Calculated properties

Na<sub>2</sub>Sr<sub>3</sub>P<sub>4</sub> (#14) by strained cells' levels (r²SCAN, without spin-orbit coupling) → deformation potential E<sub>def</sub> of the valence band 1.9 eV
AgZnGaS<sub>3</sub> (#21), temperature: 300, bands: hse06, carriers: holes, doping: 19 by strained cells' levels (r²SCAN, without spin-orbit coupling) → deformation potential E<sub>def</sub> of the valence band 2.0 eV
Cd2TeSe (P-4m2) by strained cells' levels (r²SCAN, without spin-orbit coupling) → deformation potential E<sub>def</sub> of the valence band 2.0 eV
BaZnS2 (Pnma) by strained cells' levels (r²SCAN, without spin-orbit coupling) → deformation potential E<sub>def</sub> of the valence band 3.4 eV
Cu<sub>2</sub>MgIn<sub>2</sub>S<sub>5</sub> (#8) by strained cells' levels (r²SCAN, without spin-orbit coupling) → deformation potential E<sub>def</sub> of the valence band 1.6 eV
CuCdAlS<sub>3</sub> (#8) by strained cells' levels (r²SCAN, without spin-orbit coupling) → deformation potential E<sub>def</sub> of the valence band 1.4 eV
CdIn<sub>2</sub>SiAs<sub>4</sub> (#121) by strained cells' levels (r²SCAN, without spin-orbit coupling) → deformation potential E<sub>def</sub> of the valence band 1.3 eV
monoclinic Cu<sub>2</sub>SiS<sub>3</sub> by strained cells' levels (r²SCAN, without spin-orbit coupling) → deformation potential E<sub>def</sub> of the valence band 1.5 eV
Li2MgGeTe4 (I-4) by strained cells' levels (r²SCAN, without spin-orbit coupling) → deformation potential E<sub>def</sub> of the valence band 1.1 eV
KSi (#142) by strained cells' levels (r²SCAN, without spin-orbit coupling) → deformation potential E<sub>def</sub> of the valence band 1.3 eV
Ge<sub>2</sub>SiS<sub>6</sub> (#15) by strained cells' levels (r²SCAN, without spin-orbit coupling) → deformation potential E<sub>def</sub> of the valence band 1.2 eV
CuCdAuSiTe<sub>4</sub> (#82) by strained cells' levels (r²SCAN, without spin-orbit coupling) → deformation potential E<sub>def</sub> of the valence band 2.5 eV